{"formula": "SnGe5Si2", "sg": "R3m", "xc": "GGA-PBE", "near-Fermi-level density of states (DOS, window half-width ≈ 0.4 eV) [states/eV per atom]": 0.053}
{"formula": "Li₂Si", "sg": "R-3m", "case": "arsenic-on-silicon substitution, on 1 of 8 sublattice sites", "xc": "r²SCAN", "near-Fermi-level density of states (DOS, window half-width ≈ 0.4 eV) [states/eV per atom]": 0.195}
{"formula": "δ′-NbN", "sg": "P63/mmc", "xc": "GGA-PBEsol", "near-Fermi-level density of states (DOS, window half-width ≈ 0.4 eV) [states/eV per atom]": 0.217}
{"formula": "Ag5Pb2O6", "sg": "P-31m", "case": "Bi substituting for Pb, 1 in 4", "xc": "GGA-PBEsol", "near-Fermi-level density of states (DOS, window half-width ≈ 0.4 eV) [states/eV per atom]": 0.090}